First-principles data

1. monoclinic Ga1 O12 P2 S1 Ta1 (space group No. 9): r²SCAN refractive index for light polarized at θ = 16° from z and φ = 180° from x 1.680, n (E ∥ b) 1.705, refractive index for light polarized at θ = 74° from z and φ = 0° from x 1.717
2. orthorhombic C6H8BKN4 (space group No. 36): r²SCAN and r²SCAN+rVV10 refractive index na (E ∥ a) 1.634, n (E ∥ b) 1.602, refractive index for light polarized along the c axis 1.575
3. MgHg2S3 (space group Cmc21): r²SCAN refractive index na (E ∥ a) 2.492, n (E ∥ b) 2.502, refractive index for light polarized along the c axis 2.521
4. LaMgCuP2 (space group P3m1): r²SCAN refractive index n⊥ for polarisation normal to c 3.457, refractive index for light polarized along the c axis 3.493
5. SrSn3Se4 (space group Pm): r²SCAN refractive index for light polarized at θ = 5° from z and φ = 180° from x 3.380, refractive index for light polarized at θ = 85° from z and φ = 0° from x 3.673, n (E ∥ b) 3.886
6. tetragonal NH6PO4: r²SCAN refractive index n⊥ for polarisation normal to c 1.546, refractive index for light polarized along the c axis 1.475; vs experiment: refractive index = 1.526 (single crystal, at 560 nm, in the basal plane), refractive index = 1.4793 (at 579.065 nm, along c)
7. tetragonal Ag2 Be1 S4 Si1 (space group No. 82): r²SCAN refractive index n⊥ for polarisation normal to c 2.454, refractive index for light polarized along the c axis 2.352
8. monoclinic Bi10 O24 Se3 (space group No. 5): r²SCAN refractive index for light polarized at θ = 2° from z and φ = 180° from x 2.122, n (E ∥ b) 2.184, refractive index for light polarized at θ = 88° from z and φ = 0° from x 2.230
9. monoclinic Ag1 F5 Se1 (space group No. 9): r²SCAN refractive index for light polarized at θ = 47° from z and φ = 180° from x 1.532, n (E ∥ b) 1.664, refractive index for light polarized at θ = 43° from z and φ = 0° from x 1.674
10. monoclinic Ca2 Ga2 Ge1 O7 (space group No. 4): r²SCAN refractive index for light polarized at θ = 83° from z and φ = 180° from x 1.768, n (E ∥ b) 1.778, refractive index for light polarized at θ = 7° from z and φ = 0° from x 1.779
11. orthorhombic As1 Ca2 Mg1 Sb1 (space group No. 36): r²SCAN refractive index na (E ∥ a) 2.907, n (E ∥ b) 2.906, refractive index for light polarized along the c axis 2.888
12. orthorhombic Ca2 La1 N4 Ta1 (space group No. 31): r²SCAN refractive index na (E ∥ a) 2.370, n (E ∥ b) 2.245, refractive index for light polarized along the c axis 2.338
13. tetragonal Co2 In1 Nb2 Sb1 (space group No. 122): r²SCAN refractive index n⊥ for polarisation normal to c 4.772, refractive index for light polarized along the c axis 4.761
14. monoclinic Ge4 S3 Se1 (space group No. 6): r²SCAN refractive index for light polarized at θ = 1° from z and φ = 0° from x 2.482, refractive index for light polarized at θ = 89° from z and φ = 180° from x 3.675, n (E ∥ b) 4.169
15. monoclinic Au2 Ba1 Ge1 S2 Se2 (space group No. 5): r²SCAN and r²SCAN+rVV10 refractive index for light polarized at θ = 52° from z and φ = 0° from x 2.467, n (E ∥ b) 2.574, refractive index for light polarized along the c axis 2.779
16. triclinic F8 O5 Sb6 (space group No. 1): r²SCAN refractive index for light polarized at θ = 83° from z and φ = −90° from x 1.762, refractive index for light polarized at θ = 9° from z and φ = 54° from x 1.796, refractive index for light polarized at θ = 85° from z and φ = 179° from x 1.936
17. orthorhombic Ba2 Bi1 O6 V1 (space group No. 36): r²SCAN refractive index na (E ∥ a) 1.871, n (E ∥ b) 1.826, refractive index for light polarized along the c axis 1.997
18. Ba5OSe4 (space group I4): r²SCAN and r²SCAN+rVV10 refractive index n⊥ for polarisation normal to c 2.168, refractive index for light polarized along the c axis 2.173
19. monoclinic P5 Sb1 (space group No. 8): r²SCAN refractive index for light polarized at θ = 21° from z and φ = 0° from x 3.186, n (E ∥ b) 3.529, refractive index for light polarized at θ = 69° from z and φ = 180° from x 3.687
20. rhombohedral Ba3 Dy4 O9 (space group No. 155): r²SCAN refractive index n⊥ for polarisation normal to c 1.975, refractive index for light polarized along the c axis 2.001
21. orthorhombic Li1 O4 P1 Zn1 (space group No. 33): r²SCAN refractive index na (E ∥ a) 1.611, n (E ∥ b) 1.613, refractive index for light polarized along the c axis 1.601
22. LaGeSbO6 (space group P312): r²SCAN refractive index n⊥ for polarisation normal to c 1.939, refractive index for light polarized along the c axis 1.882
23. InS (space group P-6m2): r²SCAN refractive index n⊥ for polarisation normal to c 2.541, refractive index for light polarized along the c axis 2.415
24. La3CuSiSe7 (space group P63): r²SCAN and r²SCAN+rVV10 refractive index n⊥ for polarisation normal to c 2.772, refractive index for light polarized along the c axis 2.711